mBEEF run on monoclinic ZrHg₃Se₂Br₆(001) surface (P2₁/c), 20.3 Å thick film finished: electron affinity χ = 4.79 eV
HSE12 run on orthorhombic Na₂KP(100) surface (Pmmn), 9.8 Å thick film finished: electron affinity χ = 2.53 eV
HSE06 run on monoclinic ZrLa₂CaO₆(010) surface (P2₁/c), 12.0 Å thick film finished: electron affinity χ = 1.65 eV
PBEsol run on tetragonal B₄CO₄(110) surface (I4̄), 4.0 Å thick film finished: electron affinity χ = 3.98 eV